First-principles data

HSE06 hybrid DFT run on wurtzite gallium nitride, O at the N position complexed with Mn at the Ga position, charge 0, spin 5/2, about Cs symmetry, nucleus: Ga with 4 N at 1.90 to 1.96 Å, 3.2 Å from the atom with the most spin (remark: the isotropic part lacks core polarization) finished: A_iso(⁶⁹Ga) = 8.32 MHz, ⁶⁹Ga anisotropic hyperfine parameter b (A∥ = a + 2b) = 0.68 MHz
r2SCAN on HSE06 geometries run on beta-gallium oxide [C2/m], Cd at the Ga position, charge 0, spin 1/2, on the Ga site with 6 O at a mean 2.00 Å, about C1 symmetry, nucleus: Ga with 4 O at 1.82 to 1.88 Å, 1.88 Å from the atom with the most spin (remark: the isotropic part lacks core polarization; in a test radical the isotropic part was over 25% off the all-electron value) finished: A_iso(⁶⁹Ga) = -54.5 MHz, ⁶⁹Ga anisotropic hyperfine parameter b (A∥ = a + 2b) = 1.43 MHz